At the HSE level, the (0001) surface of Co4Ni3 (P63/m) (4.0 Å film) (remark: doubtful) shows a work function φ of 4.26 eV.
At the r²SCAN level, monoclinic AlMo4Nb2Ti (#12) shows a volume per atom of 16.1 Å³ per atom.